| formula | symmetry | system | theory | remark | result |
|---|---|---|---|---|---|
| V2SbTe | P-6m2, no. 187 | using the Cr2SbTe cell parameters | DFT-PBEsol | - | DOS within ~0.2 eV of EF 1.092 states/eV per atom; mean carrier speed at the Fermi energy 2.001 10⁵ m/s; DOS spin polarization near EF 59.22 %; largest atomic spin magnetic moment 1.587 μB |
| MgCd2SeTe2 | Cm | +3% uniaxial strain along [010] | DFT-PBEsol | doubtful | εs 10.4 |
| tetragonal K2SnBr6 | P4/mnc | +1.2% biaxial strain in the (001) plane | PBE0@PBE | - | theoretical VBM–CBM gap 3.31 eV |
| Hg3SSeTe | P3m1, no. 156 | - | DFT-r2SCAN | - | lowest q = 0 optical phonon frequency ν_opt (minus sign if imaginary) 14.01 cm⁻¹ |
| CsBaBr3 | Pnma, no. 62 | using the CsPbBr3 cell parameters | DFT-r2SCAN | - | mean NN distance 3.220 Å; avg. NN distance at the Ba site (6 neighbors) 3.176 Å |
| Sc2InGaO6 | R3, no. 146 | -3.6% equibiaxial strain in (0001) | DFT-PBEsol | - | a 5.098 Å; c-axis lattice parameter 14.67 Å; crystallographic density Dx 5.588 g/cm3; mean NN distance 1.988 Å; minimum first-shell distance around O 1.936 Å; largest O–ligand distance in the first coordination shell 2.262 Å |
| Au3CuSn4 | C2/m, no. 12 | +1% equibiaxial strain in (001) | SevenNet-0 (machine-learned potential) | - | ΔE vs. the undeformed cell 0.634 meV atom⁻¹; average in-plane normal stress (+ tensile, − compressive) 0.455 GPa |
| ThCr2Si2-type LaPd2As2 | - | +1.5% equibiaxial strain in (001) | DFT-PBEsol | - | DOS within ~0.2 eV of EF 0.320 states/eV per atom; ΔE vs. the undeformed cell 3.218 meV atom⁻¹; average in-plane normal stress (+ tensile, − compressive) 1.736 GPa |